Calculated properties

Q: What does r2SCAN+rVV10 on rev-vdW-DF2 geometries give for an ordered monolayer of the sulfonic acid C18H38O3S (R-SO3H → RSO3* + ½ H2, R = octadecyl) on clean molybdenum (110) surface (coverage 4.77 molecules nm⁻², 1 per surface cell) (remark: this kind of calculation missed its lab check; such changes were mostly too negative)?
A: The change in work function after coating (Δφ) is -3.15 eV.

Q: What does rev-vdW-DF2 give for an ordered monolayer of the carboxylic acid C3H6O2 (R-COOH → RCOO* + ½ H2, R = ethyl) on clean tungsten (110) surface (coverage 3.54 molecules nm⁻², 1 per surface cell) (remark: this kind of calculation missed its lab check; such changes were mostly too negative; a carboxylate has bent over, and binds through its carbon too)?
A: The change in work function after coating (Δφ) is -1.37 eV.

Q: What does r2SCAN+rVV10 on rev-vdW-DF2 geometries give for an ordered monolayer of the thiol C6H6S (R-SH → RS* + ½ H2, R = phenyl) on clean copper (100) surface (coverage 5.26 molecules nm⁻², 2 per surface cell) (remark: this kind of calculation missed its lab check; without the metal adatoms that real thiolates bind; such changes were mostly too negative)?
A: The change in work function after coating (Δφ) is -1.66 eV.

Task: estimate the BEEF-vdW on rev-vdW-DF2 geometries result for an ordered monolayer of the alcohol C10H5F17O (R-OH → RO* + H*, R = 1H,1H,2H,2H-perfluorodecyl, H* on a surface anion) on bare monoclinic WO3(001) (1.84 molecules per nm², 1 per cell) (remark: this kind of calculation missed its lab check; such changes were mostly too negative; protons moved, so the layer isn't quite the equation's product).
Answer: surface-dipole contribution to the work function change on coating (vacuum-level step, no band bending) -0.41 eV